SrPdZnGe₂ [I4̄m2] / LDA (VWN) / density of states within about 0.2 eV of the Fermi level: 0.348 states/eV per atom